Simulation summary

When an In atom (in C4H12InN2; bonded to 2 N, and to 2 O of the surface) of the adsorbed product of the step O-H* + In(NMe2)3 → O-In(NMe2)2* + HNMe2 on hydroxylated wurtzite ZnO(0001), with 5.6 bridging OH per nm² (coverage 0.92 per nm²) is calculated with r2SCAN+rVV10 (remark: the slab has an unscreened polarization field; the product may have lower forms), the length of the shortest indium–nitrogen bond is 2.06 angstrom, the length of the longest indium–nitrogen bond is 2.26 angstrom, the min. In-O bond length (to surface) is 1.98 angstrom, the d$_{max}$(In–O_surf) is 2.13 angstrom and the Δz above the uppermost heavy atom of the adsorbate-free surface is 1.6 angstrom.